A (001)-oriented film of Co3Se4 (≈11 Å thick, Se → Te substitution at the outermost Se sites) was studied in r²SCAN, where its workfunction equals 4.71 eV.
The Sb_Zr defect in monoclinic HfZr2S6 (C2/m, No. 12) (dopant: Sb, 25%) was studied in PBE+D3(BJ), where its lattice constant a equals 13.09 angstrom, its b lattice parameter equals 3.648 angstrom, its c-axis length equals 8.513 angstrom, its average nearest-neighbor distance at the 6-coordinate dopant site equals 2.591 angstrom and its relative change in volume per atom equals 1.474 %.